r2SCAN+D4 gives tetragonal HgAu₂O₄ (space group I4₁/a) a density of 11.93 g/cm3 and an energy relative to competing phases of -80 meV per atom. r²SCAN predicts that orthorhombic CaCo₂Ga₃ (space group Cmcm) has a net magnetization of 0.00 Bohr magnetons per atom.